DFT results

crystal & symmetry & method & formation energy from the elements [eV atom⁻¹] & experiment \\
\hline
ClTe2 & No. 62 & r2SCAN+rVV10 & -0.3 & - \\
Sr3Ge2O4Te3 & R3m & r2SCAN+rVV10 & -2.0 & - \\
B2KNaO4 & No. 155 & r²SCAN & -2.4 & - \\
BaCl6Zn2 & No. 3 & r2SCAN+rVV10 & -1.9 & - \\
Li2YAu4 & I4/mmm & GGA-PBE & -0.7 & - \\
LaBi3O4S2 & Amm2 & r²SCAN & -1.6 & - \\
CaH6ReSc & No. 216 & r²SCAN & -0.6 & - \\
CaO6W2 & No. 155 & r²SCAN & -2.5 & - \\
Ba3Ge2C6H3 & No. 160 & r²SCAN & -0.4 & - \\
AlNaS4Si & No. 82 & r²SCAN & -1.1 & - \\
Na5O16PrW4 & No. 88 & r²SCAN & -2.5 & - \\
AlNbO6PbSr & No. 129 & r²SCAN & -2.8 & - \\
LuN3W & No. 33 & r2SCAN+rVV10 & -1.2 & - \\
AuO4Sb & No. 65 & r2SCAN+rVV10 & -0.9 & - \\
Ra2TiO4 & Cmcm & r2SCAN+rVV10 & -3.2 & - \\
AlS & No. 194 & r2SCAN+rVV10 & -1.0 & - \\
BaIn2Pt & No. 63 & r²SCAN & -0.8 & - \\
Pb2Al2Te5 & P-3m1 & r2SCAN+rVV10 & -0.4 & - \\
Hg4NZn2 & No. 164 & r²SCAN & 0.1 & - \\
B2CIr2Pa & No. 139 & r²SCAN & -0.7 & - \\
sudburyite (PdSb) & No. 194 & r²SCAN & -0.4 & - \\
AlLi6Si2 & No. 187 & r²SCAN & -0.2 & - \\
AsNNb2 & No. 194 & r²SCAN & -0.9 & - \\
wurtzite ZnS & P63mc & HSE & -1.0 & ZnS (sphalerite, F-43m): formation enthalpy -205.98 kJ/mol (298.15 K) \\